| compound | case | method | remark | E_ads before reaction (negative = bound) [eV] | reaction energy ΔE at the best site sampled, with reactants and products at infinite separation [eV] |
|---|---|---|---|---|---|
| α-cristobalite SiO2(101) with a single-silanol density of 4.9 nm⁻² | reaction In-O-H* + SiCl4 → In-O-SiCl3* + HCl (next cycle's ligand exchange; following O-H* + InMe3 → O-InMe2* + CH4 and then O-InMe2* + H2O → O-InMe(OH)* + CH4 and then O-InMe(OH)* + H2O → O-In(OH)2* + CH4; the grafted In is bonded to one O and one OH of the surface), simulation cell of area 1.63 nm² | rev-vdW-DF2//r²SCAN+rVV10 | not checked against measurements; the starting surface has a lower form | -0.45 | -0.57 |